DFT results

- Pca2_1 HfO2 (111) slab in vacuum (5 cation layers), polar along c, each face carrying 1 NH3 per 45 Å² surface cell: LDA on r²SCAN+rVV10 geometries (remark: not checked against measurements) bulk energy difference ΔE, parent phase minus monoclinic (P21/c) phase 48.6 meV per cation
- a free-standing (101) film of 12 cation layers cut from polar orthorhombic (Pca21) ZrO2, polar axis c, bare, faces named by its polarization as cut: r²SCAN+rVV10 (remark: not checked against measurements) bulk energy difference ΔE, parent phase minus monoclinic (P21/c) phase 34.8 meV per cation
- Pca2_1 Hf0.5Zr0.5O2 (111) slab in vacuum (2 cation layers), P ∥ c, alt. Hf/Zr planes, 1×2 cell, 1 O²⁻ per 91 Å² relocated from (−) face to (+) face: r²SCAN on r²SCAN+rVV10 geometries (remark: not checked against measurements) bulk energy difference ΔE, parent phase minus monoclinic (P21/c) phase 54.6 meV per cation